Within r²SCAN+D3(BJ), BiSb₃Se₈ (No. 1) is found to have an energy of mixing from SbSe2 and BiSe2 in the C2/m structure of 0.873 meV/atom.